Computed values

[HSE06-D3(BJ)//r2SCAN+rVV10] a-Al₂O₃ with 7.2 OH/nm², etch step *Al + *OH + HF(g) → *Al-F + H2O(g) (HF turning OH into H2O), surface area of 1.11 nm² per cell (remark: not checked against measurements; a barrierless path may exist; a better way to the gas may need less; one patch of a glass that a learned potential made; other bonds change too; the surface is metastable, as it has a lower form): overall barrier (largest rise from any state to a later one, desorption included) = 0.90 eV